Relaxed structures from a DFT study of P on As's site at the As core of the 30° Shockley partial in GaAs (F-43m)

They can include metastable forms and reference structures, such as a clean host or a free molecule. Learned potentials proposed many of the starting structures, and made any amorphous part.

The defect in the dipole's cell (As287Ga288P), relaxed in r2SCAN:
576
Lattice="21.4436 -19.6645 0.9696 20.3312 19.6645 -0.8532 0 0 16.0337" pbc="T T T"
As 12.494 9.409 -0.361
Ga 28.723 10.225 -0.286
As 17.194 6.133 -0.184
As 24.151 6.121 -0.152
Ga 19.515 6.941 -0.151
Ga 26.457 6.936 -0.205
As 19.489 9.395 -0.164
As 26.426 9.388 -0.209
Ga 14.829 10.216 -0.234
Ga 21.806 10.208 -0.157
As 14.856 12.676 -0.206
Ga 17.255 3.682 -0.117
Ga 24.217 3.669 -0.098
As 21.807 12.663 -0.122
Ga 17.188 13.488 -0.132
Ga 24.117 13.481 -0.149
As 24.142 15.937 -0.074
Ga 22.025 0.398 0.044
As 17.253 15.944 -0.046
Ga 19.583 16.778 -0.019
As 12.969 -0.455 0.142
Ga 15.213 0.415 0.053
Ga 26.861 -2.859 0.236
Ga 12.987 -2.916 0.289
As 31.643 -3.586 0.394
Ga 10.729 -6.299 0.474
Ga 31.623 -6.067 0.495
As 10.755 -3.888 0.483
As 8.392 -7.005 0.597
Ga 6.104 -2.887 0.728
Ga 34 -2.807 0.861
As 6.149 -0.408 0.877
Ga 3.905 0.446 0.97
As 41.226 -0.423 1.1
Ga 38.936 0.412 1.16
As 4.235 2.886 1.213
As 34.163 -0.365 1.279
Ga 6.611 3.668 1.316
As 6.642 6.131 1.378
Ga 34.49 3.747 1.506
As 34.526 6.19 1.536
Ga 8.98 6.931 1.557
Ga 11.328 10.254 1.617
As 11.408 2.808 1.685
As 32.19 2.995 1.675
As 13.686 6.131 1.719
Ga 29.908 6.996 1.672
As 29.891 9.436 1.695
As 9.576 -0.605 1.774
Ga 13.729 3.676 1.801
Ga 27.679 3.677 1.849
As 27.622 6.134 1.79
Ga 16.015 6.945 1.805
As 16 9.401 1.784
As 22.961 9.389 1.843
Ga 18.326 10.213 1.838
Ga 25.271 10.202 1.804
As 25.263 12.654 1.836
As 18.43 2.857 1.909
As 25.381 2.855 1.91
Ga 20.744 3.67 1.919
As 20.679 6.123 1.861
Ga 22.992 6.936 1.853
As 18.34 12.669 1.875
Ga 20.66 13.487 1.894
As 23.219 -0.421 2.047
As 30.043 -0.409 1.954
Ga 25.519 0.402 2.008
As 20.711 15.943 1.978
Ga 23.026 16.776 1.959
As 16.276 -0.415 2.113
Ga 11.766 0.397 2.075
Ga 18.575 0.408 2.069
As 18.732 -16.789 2.209
Ga 21.043 -15.957 2.176
As 21.043 -3.686 2.19
Ga 16.409 -2.868 2.217
Ga 23.356 -2.872 2.191
As 21.107 -13.502 2.251
Ga 16.498 -12.669 2.312
Ga 23.427 -12.684 2.262
As 16.502 -10.219 2.335
As 23.45 -10.228 2.289
Ga 18.811 -9.406 2.291
Ga 25.775 -9.416 2.332
As 18.789 -6.953 2.274
As 25.768 -6.959 2.306
Ga 21.101 -6.139 2.257
As 14.116 -3.704 2.308
As 28.052 -3.679 2.284
Ga 30.373 -2.821 2.32
Ga 14.156 -6.158 2.353
Ga 28.093 -6.135 2.377
Ga 9.552 -2.998 2.414
Ga 32.17 0.654 2.376
As 30.449 -10.258 2.483
Ga 11.876 -9.44 2.467
As 11.861 -6.997 2.497
As 32.793 -6.935 2.535
Ga 7.234 -6.2 2.616
As 7.252 -3.755 2.671
Ga 35.135 -6.15 2.757
As 35.191 -3.692 2.843
Ga 7.502 0.476 2.761
Ga 37.547 -2.89 2.937
As 2.834 -0.424 2.977
Ga 0.55 0.421 3.037
As 37.791 -0.436 3.147
Ga 35.508 0.367 3.244
P 7.785 2.826 3.254
As 35.618 2.856 3.46
Ga 10.096 3.566 3.588
As 10.15 6.057 3.59
Ga 33.379 6.989 3.561
As 12.489 9.398 3.648
Ga 31.084 3.846 3.69
As 31.05 6.261 3.68
Ga 12.483 6.92 3.697
Ga 28.736 10.224 3.719
As 14.922 2.853 3.842
As 28.841 2.86 3.841
As 17.188 6.125 3.825
Ga 26.464 6.947 3.8
As 19.49 9.394 3.844
As 26.432 9.399 3.798
Ga 14.823 10.216 3.776
As 14.845 12.68 3.806
As 21.916 2.853 3.933
Ga 17.25 3.671 3.893
Ga 24.219 3.67 3.908
As 24.159 6.124 3.854
Ga 19.511 6.938 3.858
Ga 21.808 10.211 3.851
As 21.819 12.668 3.885
Ga 17.178 13.487 3.882
Ga 24.133 13.49 3.858
As 24.186 15.951 3.93
Ga 22.061 0.402 4.042
Ga 28.913 0.379 3.979
As 17.234 15.943 3.974
Ga 19.562 16.775 3.995
As 19.766 -0.418 4.063
As 26.627 -0.423 4.057
Ga 15.055 0.409 4.087
As 22.186 -16.782 4.173
Ga 17.579 -15.964 4.231
Ga 24.514 -15.953 4.184
As 17.577 -3.69 4.218
As 24.531 -3.693 4.219
Ga 19.879 -2.869 4.185
As 12.731 -0.435 4.199
As 17.64 -13.505 4.299
As 24.585 -13.497 4.269
Ga 19.949 -12.683 4.264
Ga 26.918 -12.685 4.333
As 19.965 -10.227 4.292
Ga 22.281 -9.411 4.29
As 15.328 -6.964 4.341
As 22.265 -6.957 4.271
Ga 17.631 -6.142 4.28
Ga 24.586 -6.146 4.295
Ga 12.94 -2.883 4.301
Ga 26.849 -2.867 4.253
As 13.049 -10.24 4.439
As 26.951 -10.224 4.351
Ga 15.349 -9.412 4.352
As 29.299 -6.933 4.408
As 31.66 -3.583 4.399
Ga 29.285 -9.406 4.459
Ga 10.67 -6.14 4.488
Ga 31.629 -6.066 4.5
As 10.636 -3.659 4.502
As 8.384 -6.992 4.605
Ga 6.175 -2.891 4.718
As 6.424 -0.423 4.815
Ga 34.041 -2.845 4.854
Ga 4.093 0.419 4.936
Ga 32.256 0.649 4.86
As 41.154 -0.425 5.13
Ga 38.866 0.415 5.203
As 4.265 2.874 5.192
Ga 6.627 3.655 5.205
As 34.38 -0.431 5.275
As 6.652 6.122 5.356
Ga 34.511 3.752 5.485
As 34.535 6.193 5.545
As 32.228 2.975 5.638
Ga 8.984 6.929 5.554
Ga 11.327 10.255 5.624
As 11.361 2.782 5.695
As 13.672 6.11 5.732
Ga 29.902 7.005 5.71
As 29.889 9.442 5.715
Ga 13.706 3.647 5.805
Ga 27.67 3.682 5.828
As 27.616 6.138 5.799
Ga 16.006 6.934 5.812
As 15.996 9.393 5.789
Ga 18.324 10.207 5.844
Ga 25.269 10.197 5.814
As 30.243 -0.351 5.948
As 18.436 2.857 5.914
As 25.374 2.854 5.919
Ga 20.748 3.67 5.926
As 20.681 6.122 5.868
Ga 22.993 6.934 5.857
As 22.96 9.386 5.85
As 25.257 12.647 5.85
As 18.343 12.663 5.878
Ga 20.663 13.486 5.896
Ga 18.593 0.407 6.04
Ga 25.482 0.401 6.047
As 20.719 15.943 5.974
Ga 23.035 16.782 5.951
As 16.301 -0.421 6.06
As 23.192 -0.424 6.075
As 18.718 -16.786 6.222
Ga 21.034 -15.955 6.188
As 21.039 -3.687 6.205
Ga 16.41 -2.873 6.21
Ga 23.351 -2.874 6.204
As 21.102 -13.5 6.261
Ga 16.504 -12.666 6.319
Ga 23.421 -12.676 6.27
As 16.503 -10.217 6.348
As 23.45 -10.221 6.297
Ga 18.812 -9.405 6.303
Ga 25.777 -9.408 6.343
As 18.787 -6.952 6.288
As 25.776 -6.949 6.314
Ga 14.161 -6.162 6.347
Ga 21.099 -6.14 6.27
As 14.119 -3.709 6.285
As 28.075 -3.66 6.288
Ga 30.401 -2.784 6.318
Ga 11.619 0.387 6.271
Ga 11.876 -9.444 6.442
As 11.864 -7.002 6.438
Ga 28.105 -6.121 6.384
As 30.45 -10.26 6.488
As 32.79 -6.933 6.545
Ga 7.226 -6.21 6.634
Ga 9.523 -3.009 6.629
As 7.223 -3.769 6.715
Ga 35.13 -6.147 6.776
As 35.176 -3.689 6.879
As 2.875 -0.416 6.914
Ga 37.527 -2.878 6.958
Ga 0.585 0.421 6.991
Ga 7.351 0.438 6.952
As 37.707 -0.418 7.203
As 9.514 -0.617 7.259
Ga 35.412 0.444 7.335
As 7.758 2.857 7.27
As 35.601 2.902 7.481
Ga 10.147 3.601 7.625
As 10.153 6.081 7.602
Ga 33.371 6.994 7.568
Ga 31.086 3.728 7.676
As 31.069 6.181 7.678
Ga 12.486 6.934 7.706
As 12.494 9.407 7.655
Ga 28.722 10.225 7.731
As 14.939 2.852 7.845
As 28.813 2.884 7.839
As 17.193 6.132 7.832
Ga 26.457 6.935 7.811
As 26.426 9.387 7.808
Ga 14.829 10.215 7.783
As 14.856 12.676 7.811
Ga 29 0.44 7.912
As 21.912 2.85 7.944
Ga 17.254 3.681 7.895
Ga 24.217 3.669 7.918
As 24.15 6.121 7.864
Ga 19.515 6.94 7.865
As 19.488 9.394 7.853
Ga 21.805 10.207 7.859
As 21.805 12.661 7.895
Ga 17.188 13.488 7.885
Ga 24.115 13.478 7.867
As 24.138 15.933 7.942
As 26.699 -0.411 8.033
As 17.253 15.944 7.97
Ga 19.584 16.778 7.997
As 19.723 -0.416 8.081
Ga 15.211 0.414 8.068
Ga 22.025 0.398 8.062
As 22.202 -16.783 8.168
Ga 17.58 -15.958 8.247
Ga 24.534 -15.955 8.176
As 17.56 -3.685 8.229
As 24.541 -3.686 8.226
Ga 19.865 -2.867 8.195
As 12.966 -0.456 8.157
As 17.639 -13.501 8.311
As 24.589 -13.501 8.266
Ga 19.95 -12.682 8.275
Ga 26.926 -12.706 8.327
As 19.969 -10.226 8.301
Ga 22.285 -9.409 8.299
As 22.272 -6.954 8.279
Ga 17.619 -6.139 8.29
Ga 24.593 -6.14 8.302
Ga 12.986 -2.917 8.305
Ga 26.861 -2.859 8.253
As 13.028 -10.22 8.448
As 26.954 -10.239 8.353
Ga 15.337 -9.411 8.361
As 15.312 -6.959 8.353
As 29.295 -6.938 8.417
As 31.643 -3.586 8.411
Ga 29.284 -9.412 8.465
Ga 10.73 -6.306 8.488
Ga 31.623 -6.068 8.511
As 10.757 -3.897 8.496
As 8.391 -7.005 8.613
Ga 6.101 -2.899 8.739
Ga 34 -2.807 8.878
As 6.142 -0.425 8.88
Ga 3.904 0.443 8.984
As 41.227 -0.423 9.116
Ga 38.937 0.412 9.177
As 4.223 2.885 9.22
As 34.163 -0.365 9.296
Ga 6.582 3.688 9.274
As 6.638 6.144 9.384
Ga 34.49 3.747 9.523
As 34.526 6.19 9.553
Ga 8.983 6.93 9.571
Ga 11.329 10.255 9.633
As 11.426 2.81 9.695
As 32.191 2.995 9.692
As 13.688 6.131 9.736
Ga 29.908 6.996 9.689
As 29.89 9.436 9.712
As 9.583 -0.622 9.784
Ga 13.741 3.675 9.811
As 27.621 6.134 9.807
Ga 16.017 6.946 9.821
As 16.001 9.402 9.801
Ga 25.27 10.201 9.821
As 18.429 2.857 9.924
As 25.381 2.854 9.927
Ga 20.742 3.67 9.935
Ga 27.679 3.677 9.867
As 20.678 6.122 9.878
Ga 22.991 6.935 9.869
As 22.961 9.388 9.859
Ga 18.326 10.213 9.855
As 18.34 12.669 9.891
As 25.263 12.653 9.853
Ga 20.66 13.488 9.91
As 30.043 -0.409 9.971
Ga 25.519 0.401 10.025
As 20.711 15.944 9.994
Ga 23.027 16.775 9.976
As 16.275 -0.415 10.129
As 23.218 -0.421 10.064
Ga 11.766 0.398 10.092
Ga 18.573 0.408 10.085
As 18.735 -16.789 10.224
Ga 21.048 -15.958 10.19
As 21.043 -3.686 10.207
Ga 16.408 -2.867 10.234
Ga 23.356 -2.872 10.209
As 21.108 -13.503 10.267
Ga 16.498 -12.669 10.329
Ga 23.428 -12.685 10.277
As 23.451 -10.229 10.305
Ga 18.811 -9.406 10.308
Ga 25.777 -9.419 10.346
As 18.789 -6.953 10.291
As 25.769 -6.961 10.321
Ga 21.101 -6.139 10.274
As 14.115 -3.703 10.324
As 28.052 -3.68 10.301
Ga 30.373 -2.822 10.337
As 16.502 -10.219 10.353
Ga 14.155 -6.157 10.37
Ga 28.093 -6.136 10.394
Ga 9.557 -3.01 10.428
Ga 32.17 0.654 10.393
As 30.45 -10.258 10.499
Ga 11.875 -9.44 10.485
As 11.861 -6.997 10.515
As 32.794 -6.933 10.551
Ga 7.233 -6.2 10.633
As 7.251 -3.756 10.688
Ga 35.136 -6.149 10.773
Ga 7.496 0.416 10.767
As 35.192 -3.691 10.859
Ga 37.548 -2.889 10.954
As 2.835 -0.424 10.994
Ga 0.551 0.421 11.053
As 37.792 -0.435 11.163
Ga 35.509 0.367 11.261
As 7.795 2.83 11.275
As 35.62 2.856 11.477
Ga 10.169 3.589 11.621
As 10.164 6.073 11.609
Ga 33.379 6.99 11.578
Ga 31.084 3.847 11.706
As 31.05 6.262 11.697
Ga 12.493 6.933 11.714
As 12.495 9.407 11.665
Ga 28.736 10.225 11.737
As 17.189 6.126 11.842
Ga 26.464 6.947 11.817
As 26.431 9.399 11.815
Ga 14.827 10.222 11.793
As 14.847 12.684 11.823
As 14.925 2.855 11.86
As 21.914 2.853 11.95
As 28.841 2.86 11.858
Ga 17.252 3.672 11.91
Ga 24.218 3.67 11.925
As 24.158 6.124 11.871
Ga 19.511 6.938 11.875
As 19.49 9.394 11.861
Ga 21.808 10.21 11.868
As 21.817 12.667 11.902
Ga 17.18 13.489 11.899
Ga 24.131 13.488 11.875
As 24.183 15.947 11.948
Ga 28.913 0.379 11.996
As 17.235 15.945 11.991
Ga 19.564 16.776 12.013
As 19.765 -0.417 12.08
As 26.627 -0.423 12.073
Ga 15.056 0.411 12.103
Ga 22.06 0.402 12.059
As 22.187 -16.782 12.19
Ga 17.582 -15.964 12.248
Ga 24.516 -15.952 12.201
As 17.577 -3.689 12.235
As 24.531 -3.695 12.236
Ga 19.878 -2.869 12.202
As 12.731 -0.434 12.215
As 17.641 -13.505 12.316
As 24.585 -13.498 12.285
Ga 19.951 -12.685 12.281
Ga 26.917 -12.686 12.348
As 19.966 -10.228 12.309
Ga 22.283 -9.412 12.306
As 22.266 -6.958 12.288
Ga 17.631 -6.142 12.297
Ga 24.588 -6.149 12.311
Ga 12.94 -2.883 12.317
Ga 26.849 -2.868 12.269
As 26.952 -10.225 12.367
Ga 15.349 -9.412 12.369
As 15.327 -6.963 12.358
As 29.299 -6.934 12.425
As 31.66 -3.583 12.416
As 13.049 -10.239 12.457
Ga 29.286 -9.407 12.476
Ga 10.67 -6.14 12.507
Ga 31.63 -6.066 12.517
As 10.636 -3.659 12.521
As 8.383 -6.991 12.623
Ga 6.17 -2.9 12.741
As 6.418 -0.436 12.838
Ga 34.041 -2.845 12.87
Ga 32.256 0.649 12.877
Ga 4.092 0.417 12.956
As 41.156 -0.424 13.147
Ga 38.868 0.415 13.22
As 4.252 2.874 13.22
As 34.381 -0.431 13.291
Ga 6.598 3.678 13.284
As 6.649 6.138 13.382
Ga 34.512 3.752 13.501
As 34.535 6.193 13.561
Ga 8.989 6.931 13.574
Ga 11.329 10.258 13.641
As 11.384 2.788 13.727
As 32.229 2.975 13.655
As 13.676 6.115 13.75
Ga 29.902 7.005 13.727
As 29.889 9.443 13.732
Ga 13.721 3.652 13.83
Ga 27.67 3.682 13.845
As 27.616 6.138 13.815
Ga 16.009 6.937 13.83
As 15.998 9.395 13.807
Ga 25.27 10.198 13.831
As 18.434 2.857 13.933
As 25.374 2.854 13.936
Ga 20.747 3.67 13.944
As 20.681 6.123 13.885
Ga 22.993 6.934 13.875
As 22.96 9.387 13.867
Ga 18.325 10.208 13.862
As 25.258 12.648 13.867
As 18.344 12.665 13.896
Ga 20.664 13.487 13.914
As 30.243 -0.352 13.965
As 20.719 15.943 13.992
Ga 23.035 16.782 13.97
As 16.301 -0.42 14.077
As 23.192 -0.424 14.091
Ga 18.593 0.408 14.057
Ga 25.482 0.401 14.064
As 18.72 -16.786 14.239
Ga 21.037 -15.956 14.207
As 21.039 -3.688 14.221
Ga 16.41 -2.872 14.227
Ga 23.351 -2.875 14.22
As 21.103 -13.5 14.279
Ga 16.504 -12.667 14.335
Ga 23.423 -12.678 14.289
As 23.451 -10.222 14.315
Ga 18.812 -9.405 14.319
As 18.787 -6.953 14.305
As 25.777 -6.952 14.332
Ga 21.099 -6.14 14.286
As 14.118 -3.708 14.303
As 28.076 -3.66 14.305
Ga 30.402 -2.785 14.335
Ga 11.624 0.388 14.289
As 16.504 -10.217 14.365
Ga 25.779 -9.412 14.362
Ga 14.161 -6.161 14.364
Ga 28.105 -6.122 14.401
As 30.451 -10.258 14.506
Ga 11.875 -9.442 14.46
As 11.864 -6.999 14.457
As 32.79 -6.932 14.562
Ga 9.523 -3.002 14.647
Ga 7.227 -6.209 14.653
As 7.224 -3.767 14.738
Ga 35.131 -6.146 14.794
As 35.176 -3.688 14.895
As 2.875 -0.415 14.934
Ga 37.527 -2.877 14.975
Ga 0.585 0.422 15.011
Ga 7.349 0.44 14.969
As 37.708 -0.418 15.219
As 9.515 -0.607 15.278
As 7.759 2.857 15.32
Ga 35.412 0.444 15.351
As 35.601 2.902 15.498
Ga 10.148 3.604 15.644
As 10.154 6.084 15.621
Ga 33.372 6.994 15.584
Ga 31.086 3.728 15.692
As 31.069 6.181 15.694
Ga 12.487 6.936 15.723
Ga 29 0.44 15.929
As 14.939 2.853 15.871
As 28.813 2.884 15.856
As 26.699 -0.411 16.049
As 21.912 2.85 15.961
As 19.723 -0.416 16.098
As 22.201 -16.783 16.193
Ga 24.532 -15.956 16.205
As 17.561 -3.685 16.245
As 24.541 -3.686 16.242
Ga 19.866 -2.867 16.211
Ga 17.58 -15.959 16.264
As 17.639 -13.501 16.327
As 24.589 -13.501 16.287
Ga 19.95 -12.682 16.292
As 19.969 -10.226 16.318
Ga 22.285 -9.409 16.316
As 22.272 -6.954 16.296
Ga 17.619 -6.139 16.307
Ga 24.593 -6.141 16.318
Ga 26.926 -12.706 16.356
As 26.954 -10.239 16.377
Ga 15.337 -9.411 16.378
As 15.312 -6.959 16.37
As 29.294 -6.937 16.434
As 13.028 -10.22 16.464
Ga 29.284 -9.411 16.483
